Calculated properties

r²SCAN molecular dynamics run on fluorine-modified reconstructed m-HfO2(001), with O replaced by 2 F (0.9 per 100 Å²), recoil ejection of Hf from the surface, surface-normal outward recoil, Hf with 5 Hf-O / 1 Hf-F bonds to the surface, 1.20 Å below the topmost atom, lateral cell 1.06 nm², 0 K (remark: not checked against measurements; may be off, as the trajectory didn't conserve energy well) finished: threshold recoil energy for ejection of Hf as HfFO2 = 17.5 eV